C (carbon) (space group Fd-3m, #227), Mg on a lattice site paired with O on a lattice site, charge +2, spin 1, about C3v symmetry, nucleus: C with 4 C at 1.52 to 1.55 Å, 2.32 Å from the atom with the most spin, mean of 3 alike
functional: HSE06
isotropic ¹³C hyperfine coupling a: 12.1 MHz
axial ¹³C hyperfine coupling b (A∥ = a + 2b): 2.58 MHz
net spin on the atom (in its Voronoi cell): 0.037 electrons
net s spin on the atom (in its PAW sphere): 0.004 electrons
net p spin on the atom (in its PAW sphere): 0.025 electrons